Simulation summary

With DFT-r2SCAN, we obtain for TiNbCN (Pmma) an electron-phonon resistivity at 300 K of 33 uOhm cm.
Calculations on Hf2CN (Pmmn) with DFT-r2SCAN yield an electron-phonon resistivity at 300 K of 11 uOhm cm.
With DFT-PBEsol, we obtain for TiGaAl₂ (I4/mmm) (cell parameters taken from ZrGaAl₂) an electron-phonon resistivity at 300 K of 14 uOhm cm.
Calculations on alpha-Ti (P63/mmc) with DFT-PBEsol yield an electron-phonon resistivity at 300 K of 51 uOhm cm. In the lab, it shows a resistivity of 42 μΩ cm (bulk).
Calculations on Hf₄AuSiC₂ (P6̄m2) with DFT-r2SCAN yield an electron-phonon resistivity at 300 K of 44 uOhm cm.
With DFT-PBEsol, we obtain for IrGaO₄ (I4₁md) (remark: doubtful) an electron-phonon resistivity at 300 K of 38 uOhm cm.
Calculations on Ca₂YCu₃ (P4/mmm) with DFT-PBEsol (remark: doubtful) yield an electron-phonon resistivity at 300 K of 20 uOhm cm.
With DFT-r2SCAN, we obtain for Hf2ZrC2N (I4mm) an electron-phonon resistivity at 300 K of 14 uOhm cm.